formula; space group; case; functional; remark; result
low-density amorphous structure of InGaZnO4 at 5.24 grams per cubic centimetre; -; "O atom (bonded to 2 In and 2 Zn; 3.04 Å from the defect) at interstitial H (charge -1; as H on metal; nearest metals Ga at 1.6 Å, In at 2.7 Å, Ga at 2.7 Å, Ga at 2.9 Å and Zn at 2.9 Å)"; DFT (r2SCAN); "such values missed their lab check; a learned potential made the glass; usually not the lowest form at this charge"; "¹⁷O quadrupolar coupling constant C_Q 3.81 MHz; η (EFG) 0.69"
orthorhombic N2OSi2; Cmc21, no. 36; missing oxygen atom complexed with a hydrogen interstitial defect (V_O–H_i), charge -2, spin 1/2, about C1 symmetry, nucleus: N with 3 Si at 1.70 to 1.83 Å, 3.46 Å from the atom with the most spin; hybrid DFT (HSE06); -; p-projected spin magnetization within the atom's PAW sphere 0.023 electrons
beta-MoSi2; P6222, no. 180; boron on the silicon site (B_Si); r2SCAN with HSE06 band edges; this method missed its lab check; "max. stable charge state q 0.00 e; lowest value of q among the stable charge states -1 e"
wurtzite-type Al0.75Sc0.25N containing Zr at 6.25% of cation sites and charge-balancing cation vacancies at 2.08% of cation sites; -; (0001) thin film under -1% biaxial strain, one quasirandom Al32Sc12Zr3N48 supercell, monodomain state; DFT (LDA); not checked against measurements; "elastic modulus C11 306 GPa; elastic modulus C12 167 GPa; elastic modulus C13 135 GPa; elastic modulus C33 218 GPa; elastic modulus C44 97 GPa"
Si dangling bond (Si₂O back-bonds) near the interface of SiO2 with Si0.75Ge0.25(001) strained to the Si lattice; -; 0.7 Å into the Si0.75Ge0.25 from interface 2, total charge 0, reaction: Si• + H2O → Si-OH + H; HSE06 + transition-state theory with a kT/h prefactor; "one path at one site in one model; the released atom ends up bonded, not free; an end point may not be fully relaxed; more than one step, with one saddle converged; not checked against measurements"; "log10 of the reverse-reaction rate per second with zero-point vibrational energy correction, 125 °C -1.2; log10 of the reverse-reaction rate per second with zero-point vibrational energy correction, 400 °C 4.8"
Zr2Si; I4/mcm; interstitial C; DFT (r2SCAN); not checked against measurements; "formation energy relative to the most stable C site in the extreme Zr-rich limit, where a native defect has zero formation energy 1.52 eV; formation energy relative to the most stable C site in the extreme Si-rich limit, where a native defect has zero formation energy 0.00 eV; formation energy relative to the most stable C site, at the midpoint of the chemical potential range 0.00 eV"
amorphous In2O3; -; "O atom (bonded to 4 In; 3.91 Å from the defect) at interstitial H (charge -1; as a hydroxyl; nearest metals In at 2.6 Å, In at 2.7 Å, In at 2.8 Å, In at 2.8 Å and In at 3.1 Å)"; DFT (r2SCAN); "not checked against measurements; a learned potential made the glass; it may ionize in a larger cell; metals trap two of the electrons, and in HSE06 such forms are almost never as stable as charge +1; includes a lasting rearrangement of the glass; without the cell's charged background, about 0.2 eV higher per unit of positive charge; with the core hole its sign may differ"; "initial-state ΔBE(O 1s) vs. the O mean in the defect-free film -0.15 eV; O 1s binding energy shift without final-state effects, relative to the same atom in the absence of the defect 0.10 eV"
wurtzite-type AlN with zinc substituted on 16.7% and zirconium on 16.7% of the cation sites; -; (0001) thin film under -3% biaxial strain, one quasirandom Al32Zn8Zr8N48 supercell, monodomain state; DFT (LDA); the same calculation in r2SCAN+rVV10 missed its lab check; piezoelectric strain coefficient d33,f of a clamped thin film, normal to the film plane 4.65 pm/V
CH3CH(C)NCHC* + O* -> CH3C(C)NCHC* + OH* on Ni (111); -; -; rev-vdW-DF2; this method missed its lab check; E_act vs. separately adsorbed reactants 0.89 eV
GaN; -; fluorine on the nitrogen site complexed with fluorine on the nitrogen site (F_N–F_N), defect charge of 0; DFT (r2SCAN); such values missed their lab check, which had only other elements; initial-state Ga 2p core-level shift ΔEB with respect to the perfect crystal for the atom at 4.4 Å from the defect centre 0.08 eV
the gas-phase reaction Zn(OiPr)2 → Zn(OiPr) + OiPr; -; -; r2SCAN-D4//PBE0-D3(BJ); not checked against measurements; bond-breaking enthalpy at 298 K 338.3 kJ mol⁻¹
the gas-phase dissociative ionization e⁻ + IrH(PF3)2 → IrH(PF3)⁺ + PF3 + 2 e⁻; -; -; B2GP-PLYP-D3(BJ)//ωB97X-D3(BJ); not checked against measurements; thermochemical threshold Eth(0 K) 10.16 eV
the reaction cyclo[C(CHCH3)CHCHCHCH]* → cyclo[C(CHCH2)CHCHCHCH]* + H* on Ru/Si-terminated CsCl-type RuSi(110); -; -; rev-vdW-DF2; this method missed its lab check; "activation energy (Ea) relative to the adsorbed reactant state 0.83 eV; apparent activation energy relative to the gas-phase reactant -0.89 eV"
H-transfer step from adsorbed CH3C(O)O to the Ru(10-11) surface, CH3C(O)O* → CH2C(O)O* + H*; -; -; rev-vdW-DF2; -; "TS C···H distance (bond cleavage) 1.51 Å; absolute value of the transition-state imaginary frequency, frozen slab 865 cm^-1; net atomic Bader charges summed over the adsorbate in the transition state -0.89 e; E_ZPE(TS) − E_ZPE(IS) -0.16 eV"
SiH3(NMe2) adsorbed on hydroxylated wurtzite ZnO(10-10), with 3.0 terminal OH, 3.0 bridging OH and 3.0 H2O per nm²; -; undissociated, 0.75 molecules/nm²; r2SCAN+rVV10; at best metastable, as a reacted form is lower in r2SCAN+rVV10; "net QTAIM charge of the adsorbate 0.04 e; vacuum level shift upon adsorption -0.18 eV"
SiOCH, modeled as methylated amorphous SiO2 with 2.8 Si-CH3 and 1.4 OH per nm²; -; reaction O-H* + Ti(NMe2)4 → O-Ti(NMe2)3* + HNMe2 (Ti(NMe2)4 = tetrakis(dimethylamido)titanium), 1.45 nm² surface unit cell; ωB97M-V//r2SCAN+rVV10; "not checked against measurements; one patch of a glass that a learned potential made; the slab may have a lower form"; "final-state energy with products adsorbed, relative to reactants at infinite separation -1.90 eV; E(separated products) − E(separated reactants) -1.49 eV; energy required to desorb the gaseous product 0.41 eV"